Compound, Symmetry, Case, Functional, Remark, Result
CoCuAl, F-43m, "(110) surface, 7.7 Å film", GGA-PBE, doubtful: it includes the strain energy of another functional's geometry, specific surface energy 0.5 J/m²
rhombohedral Ge3Si5, "R3m, No. 160", "neutral V_Si center (site 5 of 5), 32-atom cell, Si-rich growth conditions", GGA-PBE, doubtful, formation energy 2.9 eV
rhombohedral ScAlN2, "R-3m, No. 166", -, SCAN, -, theoretical E_gap 1.2 eV
K2PdCl6, Fm-3m, "(111) surface, 5.7 Å film", r²SCAN, doubtful: it includes the strain energy of another functional's geometry, specific surface energy 0.1 J/m²